compound	symmetry	theory	result
C6H7NS	Pc	r2SCAN+rVV10	H–N nearest-neighbor distance 1.04 Å; C–H nearest-neighbor distance 1.08 Å; nearest-neighbour spacing d(C–C) 1.39 Å; C–S nearest-neighbor distance 1.76 Å
VMnRuIr	F-43m	r2SCAN meta-GGA	Mn–Ir nearest-neighbor distance 2.61 Å; Mn–Ru nearest-neighbor distance 2.61 Å; V–Ru nearest-neighbor distance 2.61 Å
La4CoSn	C2/m	r2SCAN meta-GGA	nearest-neighbour spacing d(Co–Co) 2.51 Å; La–Co nearest-neighbor distance 2.52 Å; La–Sn nearest-neighbor distance 3.53 Å
RbTaOI4	C2	r2SCAN+rVV10	Ta–O nearest-neighbor distance 1.82 Å; Ta–I nearest-neighbor distance 2.77 Å; Rb–I nearest-neighbor distance 3.60 Å
Cs3CaNp2O9	P3m1	r2SCAN+U	Np–O nearest-neighbor distance 1.97 Å; Ca–O nearest-neighbor distance 2.41 Å; Cs–O nearest-neighbor distance 3.08 Å
Sr2AgAu3Zn4	P-4m2	r2SCAN meta-GGA	Au–Zn nearest-neighbor distance 2.56 Å; Ag–Zn nearest-neighbor distance 2.61 Å; Sr–Au nearest-neighbor distance 3.43 Å
Hf3ZrSi2	Fmm2	r2SCAN meta-GGA	nearest-neighbour spacing d(Si–Si) 2.60 Å; Hf–Si nearest-neighbor distance 2.79 Å; Zr–Si nearest-neighbor distance 2.81 Å
Na3U2TiS6	C2/m	r2SCAN meta-GGA	Ti–S nearest-neighbor distance 2.61 Å; U–S nearest-neighbor distance 2.75 Å; Na–S nearest-neighbor distance 2.85 Å
KScW2O8	C2/c	r2SCAN meta-GGA	W–O nearest-neighbor distance 1.80 Å; Sc–O nearest-neighbor distance 2.11 Å; K–O nearest-neighbor distance 2.71 Å
Sr5Au2Sn	I4/mcm	r2SCAN meta-GGA	nearest-neighbour spacing d(Au–Au) 2.88 Å; Sr–Au nearest-neighbor distance 3.28 Å; Sr–Sn nearest-neighbor distance 3.56 Å
CuAu5	Amm2	r2SCAN meta-GGA	Cu–Au nearest-neighbor distance 2.73 Å; nearest-neighbour spacing d(Au–Au) 2.78 Å
NbV3Ga2	C2/m	r2SCAN meta-GGA	nearest-neighbour spacing d(V–V) 2.52 Å; V–Ga nearest-neighbor distance 2.57 Å; Nb–V nearest-neighbor distance 2.63 Å
NaYTe2	R-3m	r2SCAN+rVV10	Y–Te nearest-neighbor distance 3.09 Å; Na–Te nearest-neighbor distance 3.21 Å
TbFe2Zn20	Fd-3m	r2SCAN meta-GGA	Fe–Zn nearest-neighbor distance 2.46 Å; nearest-neighbour spacing d(Zn–Zn) 2.60 Å; Tb–Zn nearest-neighbor distance 3.01 Å
CaPdZn2	Pnma	r2SCAN meta-GGA	Pd–Zn nearest-neighbor distance 2.56 Å; Ca–Pd nearest-neighbor distance 2.90 Å
Sr2CaAu2	P4/mbm	r2SCAN meta-GGA	nearest-neighbour spacing d(Au–Au) 3.08 Å; Ca–Au nearest-neighbor distance 3.21 Å; Sr–Au nearest-neighbor distance 3.27 Å
Zr6In5Al	Immm	r2SCAN meta-GGA	Zr–Al nearest-neighbor distance 3.04 Å; Zr–In nearest-neighbor distance 3.05 Å; nearest-neighbour spacing d(In–In) 3.09 Å
FrHgPo	Immm	r2SCAN+rVV10	nearest-neighbour spacing d(Hg–Hg) 2.75 Å; Hg–Po nearest-neighbor distance 2.94 Å; Fr–Hg nearest-neighbor distance 3.94 Å
NaLiUS3	P21/m	r2SCAN meta-GGA	Li–S nearest-neighbor distance 2.58 Å; U–S nearest-neighbor distance 2.59 Å; Na–S nearest-neighbor distance 2.81 Å
Sr3Rh6As5	Pmmn	r2SCAN meta-GGA	Rh–As nearest-neighbor distance 2.39 Å; Sr–As nearest-neighbor distance 3.04 Å
TlAg3HfS4	P-43m	r2SCAN+rVV10	Hf–S nearest-neighbor distance 2.39 Å; Ag–S nearest-neighbor distance 2.61 Å; Tl–S nearest-neighbor distance 2.99 Å
Sc2ZnGa8	P4/mmm	r2SCAN meta-GGA	Zn–Ga nearest-neighbor distance 2.56 Å; nearest-neighbour spacing d(Ga–Ga) 2.86 Å; Sc–Ga nearest-neighbor distance 2.88 Å
VFe4AlSi2	R-3m	r2SCAN meta-GGA	Fe–Si nearest-neighbor distance 2.38 Å; V–Fe nearest-neighbor distance 2.38 Å; Fe–Al nearest-neighbor distance 2.41 Å
Cs6H3ClF2	C2/m	r2SCAN+rVV10	Cs–F nearest-neighbor distance 2.99 Å; Cs–H nearest-neighbor distance 2.99 Å; Cs–Cl nearest-neighbor distance 3.31 Å
Cu2PaF8	Fmm2	r2SCAN+U	Cu–F nearest-neighbor distance 1.97 Å; Pa–F nearest-neighbor distance 2.13 Å
WMnCo	Imma	r2SCAN meta-GGA	nearest-neighbour spacing d(Mn–Mn) 2.34 Å; Mn–Co nearest-neighbor distance 2.36 Å; W–Co nearest-neighbor distance 2.76 Å
Sr2VMoO6	Cmme	r2SCAN+U	V–O nearest-neighbor distance 1.88 Å; Mo–O nearest-neighbor distance 1.97 Å; Sr–O nearest-neighbor distance 2.56 Å
C18H16O5S	P-1	r2SCAN+rVV10	C–H nearest-neighbor distance 1.08 Å; C–O nearest-neighbor distance 1.21 Å; nearest-neighbour spacing d(C–C) 1.38 Å; O–S nearest-neighbor distance 1.50 Å
AcPd2F8	Immm	r2SCAN meta-GGA	Pd–F nearest-neighbor distance 1.93 Å; Ac–F nearest-neighbor distance 2.48 Å
Na3AlCr2S6	C2/m	r2SCAN meta-GGA	Al–S nearest-neighbor distance 2.43 Å; Cr–S nearest-neighbor distance 2.44 Å; Na–S nearest-neighbor distance 2.82 Å
C4H4CuIN2S	P-1	r2SCAN+rVV10	N–H nearest-neighbor distance 1.02 Å; C–H nearest-neighbor distance 1.08 Å; C–N nearest-neighbor distance 1.33 Å; C–S nearest-neighbor distance 1.68 Å; Cu–N nearest-neighbor distance 2.01 Å; H–I nearest-neighbor distance 2.63 Å
La5PtAg4	P4/mmm	r2SCAN meta-GGA	La–Pt nearest-neighbor distance 3.16 Å; La–Ag nearest-neighbor distance 3.26 Å